ZrO2 (P42/nmc), Zn substituting for Zr, 1 in 8 by HISS => calculated largest gap near EF 5.029 eV, calculated ε(lowest unoccupied) − ε(highest occupied) 0.000 eV, total spin moment ms of the cell 2 Bohr magnetons, maximum spin magnetic moment on a single atom 0.334 Bohr magnetons [measured: undoped ZrO2 (tetragonal, P42/nmc): band gap = 5.8 eV]
half-Heusler TiFeTe, neutral Te-on-Ti antisite (Te(Ti)), 48-atom cell, μi = μi(pure element) by r2SCAN meta-GGA => ΔEf 3.71 eV
MgPdNiO4 (Imma), Pt substituting for Pd (Pt(Pd)), 1/4 substitution by DFT (PBEsol) => electronic density of states near the Fermi level (within about 0.4 eV) 0.340 states/eV per atom, spin polarization near EF 34.72 %, total spin moment ms of the cell 7.311 Bohr magnetons, maximum spin magnetic moment on a single atom 1.418 Bohr magnetons
GaAl2PSb2 (100) surface (Imm2), d_slab = 10.5 Å by HSE06 hybrid DFT => calculated energy band gap 1.30 eV